* Zn<sub>3</sub>Au<sub>6</sub>Sr<sub>2</sub> (space group R-3c): r2SCAN magnetic moment 0.0 μB/atom